First-principles data

rVV10 predicts that a neutral Se vacancy (site 2 of 2) in AgSe2O5 in P-1 (32-atom cell, from the pure elements) has a formation energy of 3.7 eV. LDA predicts that a neutral Zn vacancy defect (VZn) in AlZnY$_{2}$ in #38 (periodic cell with 24 atoms) has a density of states within about 0.4 eV of the Fermi level of 1.113 states/eV per atom. GGA-PBEsol predicts that the (110) face of Al$_{4}$Ni in #139 (3.9 Å thick film) has a density of states within about 0.2 eV of the Fermi level of 0.554 states/eV per atom. GGA-PBEsol predicts that a Rh-on-Co substitution (RhCo) in inverse Heusler CoFe$_{2}$Si in #216 (1-in-8 replacement) has a lattice constant a of 5.559 Å, a mean distance from the doped site to its 8 nearest neighbours of 2.462 Å and a change in volume per atom of 1.397 %.